Computed values

At the r²SCAN level, a Zn atom (neighbours O at 1.93, 1.98, 2.06 and 2.13 Å; nearest metal Zn at 2.80 Å; 3.3 Å from the defect) at interstitial H (charge +1; as a hydroxyl; nearest metals In at 2.5 Å, Zn at 2.6 Å, Zn at 2.8 Å, Ga at 2.9 Å and Zn at 3.2 Å) in reduced-density amorphous InGaZnO₄ (ρ = 5.53 g cm⁻³) (remark: such values missed their lab check; a learned potential made the glass) shows a quadrupole coupling C_Q of ⁶⁷Zn of 33.5 MHz and a field-gradient asymmetry η of 0.53.